compound & space group & functional & enthalpy of formation [eV/atom] \\
\hline
KYPt$_{7}$ & R$\bar{3}$m, rhombohedral & r2SCAN meta-GGA & -0.56 \\
Lu$_{4}$Si$_{9}$O$_{3}$N$_{14}$ & Cm, monoclinic & r2SCAN meta-GGA & -1.72 \\